DFT results

With crystal optics for second-harmonic generation (r²SCAN's bands, shifted to HSE06's gap), we obtain for SrB2O3F2 in P63cm, No. 185 (wavelength: 1064) a Poynting-vector walk-off ρ (optimal PM direction, λ = 1064 nm) of 0.4 degrees, an optical birefringence at 1064 nm of 0.014 and a shortest wavelength generated by phase-matched frequency doubling of 426 nm.